Computed values

At the r2SCAN-D4//ωB97X-D3(BJ) level, gaseous O2 (name: oxygen) shows an adiabatic ionization energy of 12.46 eV.